{"formula": "trirutile-type MgBi2O6", "case": "P substitutional on Mg (P_Mg), on 1 of 4 sublattice sites", "xc": "DFT-r2SCAN", "lattice parameter along the a axis [Å]": 4.908, "c lattice constant [Å]": 9.846, "average of the 6 shortest interatomic distances from the doping site [Å]": 1.959, "lattice volume change on a per-atom basis [%]": 3.512}
{"formula": "Ag3TeSe3Br", "sg": "R3m", "case": "Bi substituting for Se, 1 in 12", "xc": "DFT-HSE06", "lattice parameter along the a axis [Å]": 8.231, "c lattice constant [Å]": 12.11, "average of the 4 shortest interatomic distances from the doping site [Å]": 2.881, "lattice volume change on a per-atom basis [%]": 1.572}
{"formula": "Hf4MoPd", "sg": "P4/mmm", "case": "Y substitutional on Hf (Y_Hf) (next to 9 Hf, 1 Mo and 4 Pd), on 1 of 16 sublattice sites", "xc": "DFT-r2SCAN", "lattice parameter along the a axis [Å]": 3.365, "c lattice constant [Å]": 10.38, "average of the 14 shortest interatomic distances from the doping site [Å]": 3.215, "lattice volume change on a per-atom basis [%]": 1.746}
{"formula": "RuCo2Ni", "sg": "P4/mmm", "xc": "DFT-r2SCAN", "lattice parameter along the a axis [Å]": 3.568, "c lattice constant [Å]": 3.681}
{"formula": "ZnGeO3", "sg": "Pnma", "case": "P substitutional on Zn (P_Zn), P doping level: 25%", "xc": "DFT-r2SCAN", "lattice parameter along the a axis [Å]": 5.513, "lattice constant b [Å]": 7.249, "c lattice constant [Å]": 5.177, "average of the 4 shortest interatomic distances from the doping site [Å]": 1.913}
{"formula": "SnAs", "sg": "P6_3/mmc", "xc": "DFT-r2SCAN", "lattice parameter along the a axis [Å]": 3.993, "c lattice constant [Å]": 7.014, "crystallographic density Dx [g/cm3]": 6.638, "average nearest-neighbour interatomic distance [Å]": 2.897, "shortest interatomic contact [Å]": 2.897}
{"formula": "ZrNi4P2", "sg": "P4_2/mnm", "xc": "DFT-r2SCAN", "lattice parameter along the a axis [Å]": 6.893, "c lattice constant [Å]": 3.548, "crystallographic density Dx [g/cm3]": 7.644, "average nearest-neighbour interatomic distance [Å]": 2.310, "shortest interatomic contact [Å]": 2.240}
{"formula": "CaIrFeGe2", "sg": "I-4m2", "case": "Cu substitutional on Fe (Cu_Fe), on 1 of 5 sublattice sites", "xc": "DFT-r2SCAN", "lattice parameter along the a axis [Å]": 4.063, "c lattice constant [Å]": 10.65, "average of the 4 shortest interatomic distances from the doping site [Å]": 2.434, "lattice volume change on a per-atom basis [%]": -0.002}
{"formula": "TaAuZn2", "sg": "Cmmm", "xc": "DFT-r2SCAN", "lattice parameter along the a axis [Å]": 4.067, "lattice constant b [Å]": 4.066, "c lattice constant [Å]": 7.595, "crystallographic density Dx [g/cm3]": 13.45, "average nearest-neighbour interatomic distance [Å]": 2.764, "avg. distance from Au to its 12 NNs [Å]": 2.790}
{"formula": "CsRbPdSe2", "sg": "Imm2", "xc": "DFT-r2SCAN", "lattice parameter along the a axis [Å]": 3.836, "lattice constant b [Å]": 7.809, "c lattice constant [Å]": 10.45}
{"formula": "L12 Fe3Ga", "sg": "Pm-3m", "case": "Mo substituting for Ga, 1 in 8", "xc": "DFT-r2SCAN", "remark": "doubtful", "lattice parameter along the a axis [Å]": 3.647, "average of the 12 shortest interatomic distances from the doping site [Å]": 2.614, "lattice volume change on a per-atom basis [%]": 0.475}
{"formula": "Ba4Al5", "sg": "P6_3/mmc", "case": "La substitutional on Ba (La_Ba) (10-fold site), on 1 of 16 sublattice sites", "xc": "DFT-r2SCAN", "lattice parameter along the a axis [Å]": 6.070, "c lattice constant [Å]": 17.87, "average of the 10 shortest interatomic distances from the doping site [Å]": 3.502, "lattice volume change on a per-atom basis [%]": -1.427}
{"formula": "CaGe2P2", "sg": "R-3m", "xc": "r2SCAN+rVV10", "lattice parameter along the a axis [Å]": 3.810, "c lattice constant [Å]": 24.35, "crystallographic density Dx [g/cm3]": 4.024, "average nearest-neighbour interatomic distance [Å]": 2.572, "average interlayer spacing [Å]": 8.117}
{"formula": "double perovskite La2CoPtO6", "case": "Bi substitutional on Co (Bi_Co), on 1 of 4 sublattice sites", "xc": "DFT-r2SCAN", "lattice parameter along the a axis [Å]": 5.596, "lattice constant b [Å]": 5.878, "c lattice constant [Å]": 9.775, "average of the 6 shortest interatomic distances from the doping site [Å]": 2.254, "lattice volume change on a per-atom basis [%]": 4.860}
{"formula": "PdNiGe", "sg": "P4/nmm", "xc": "DFT-r2SCAN", "lattice parameter along the a axis [Å]": 3.613, "c lattice constant [Å]": 6.212, "crystallographic density Dx [g/cm3]": 9.739, "average nearest-neighbour interatomic distance [Å]": 2.392, "avg. distance from Ni to its 8 NNs [Å]": 2.456, "lab value": "a = 3.595, c = 6.272 Å (PbFCl type, X-ray diffraction), density = 9.74 g/cm³ (PbFCl type, X-ray density, X-ray diffraction)"}
{"formula": "cubic inverse perovskite Ca3GeO", "case": "Cl substitutional on O (Cl_O), on 1 of 8 sublattice sites", "xc": "DFT-r2SCAN", "lattice parameter along the a axis [Å]": 4.775, "average of the 6 shortest interatomic distances from the doping site [Å]": 2.574, "lattice volume change on a per-atom basis [%]": 3.805}